Calculated properties

[PBEsol] tantalum phosphide (TaP) (space group I4_1md), N replacing P, 1 out of 18: substitution energy E_sub = 1.17 eV
[PET-OMAD-S (machine-learned potential)] L12 NbRu3 (space group Pm-3m), Si replacing Ru, 1 out of 24: substitution energy E_sub = -1.56 eV
[HSE06] Ga5InSb6 (space group P-4m2), Cd replacing Ga (site 3 of 3), 1 out of 10 (remark: doubtful: it includes the strain energy of another functional's geometry): substitution energy E_sub = 0.87 eV
[r2SCAN] rhombohedral graphite (carbon), Li at a substitutional site, 1 out of 50 (remark: doubtful: it includes the strain energy of another functional's geometry): substitution energy E_sub = 6.54 eV
[SevenNet-0 (machine-learned potential)] BNbO4 (space group F-43m), F replacing O, 1 out of 16: substitution energy E_sub = 0.01 eV
[MS-PBEl] A15 SnV3, Ti replacing vanadium, 1 out of 24 (remark: doubtful: it includes the strain energy of another functional's geometry): substitution energy E_sub = -0.04 eV
[HSE06] NaLa2TaO6 (space group R3), F substituting for O (site 1 of 2), 1 in 24: substitution energy E_sub = 0.90 eV
[PBEsol] ScGa2AlN4 (space group Cmmm), Fe substituting for Ga, 1 in 8 (remark: doubtful): substitution energy E_sub = 0.82 eV